Simulation summary

the reaction SiH3Cl* → SiH3* + Cl* on Si-terminated tetragonal MoSi2(112) precovered with 6.5 Br per nm², 1.24 nm² cell by RPBE//rev-vdW-DF2 (remark: the layer has a lower arrangement that the search missed; the barrier may be too high, as the path starts above the reactants' lowest state; the surface itself rearranges; the layer rearranges into a higher form than its reference, and a lower one may exist) → TS energy vs. gas-phase reactant 3.05 eV, change in apparent activation energy relative to the clean surface, both measured from the gas phase 2.39 eV